DFT results

When Cl-substituted N site in an a-HfO2 stack with TiN(001) electrodes on both sides and 5.2 more O per square nanometre (interface 1, first electrode layer from the oxide, 1 hafnium and 5 titanium neighbours, N = 8.6×10¹³ cm⁻²) is calculated with r2SCAN (remark: one site in one model; includes another atom's leaving its site; another form of the defect shifts it differently; only its sign was checked against measurements), the ΔΦe, positive for increasing effective work function is -0.30 eV.